First-principles data

* AlN, vacancy-Mg pair ($\mathrm{V_{Al}}$–$\mathrm{Mg_{Al}}$), charge 0, spin 1, about Cs symmetry, nucleus: N with 3 Al at 1.89 to 1.90 Å, with the most spin: DD-PBE0 on HSE06 geometries (remark: the ground state is unsure; may be spin-contaminated) a$_{iso}$(¹⁴N) 12.7 MHz, ¹⁴N anisotropic hyperfine constant b (A∥ = a + 2b) 18.9 MHz, e²Qq/h (¹⁴N) 5.75 MHz, net unpaired spin inside the atomic Voronoi polyhedron 0.854 electrons
* hexagonal BN, Si-C pair ($\mathrm{Si_{B}}$–$\mathrm{C_{N}}$), at the measured lattice, charge +1, spin 1/2, about Cs symmetry, nucleus: N with 3 B at 1.43 to 1.46 Å, 2.47 Å from the atom with the most spin, mean of 2 alike: r²SCAN on HSE06 geometries (remark: in a test radical the isotropic part was over 25% off the all-electron value) a$_{iso}$(¹⁴N) 3.89 MHz, ¹⁴N anisotropic hyperfine constant b (A∥ = a + 2b) 2.09 MHz
* GaN, Ga-B pair ($\mathrm{Ga_{i}}$–$\mathrm{B_{Ga}}$), charge 0, spin 1/2, about Cs symmetry, nucleus: N with 4 Ga at 1.92 to 1.96 Å, 3.92 Å from the atom with the most spin, mean of 2 alike: PBEsol on HSE06 geometries a$_{iso}$(¹⁴N) 10.7 MHz, ¹⁴N anisotropic hyperfine constant b (A∥ = a + 2b) 1.71 MHz, e²Qq/h (¹⁴N) -0.51 MHz, net unpaired spin inside the atomic Voronoi polyhedron 0.035 electrons